First-principles data

## La2SI2 in R-3m, (0001) surface
r2SCAN+rVV10 results
E_surf: 0.1 J m⁻²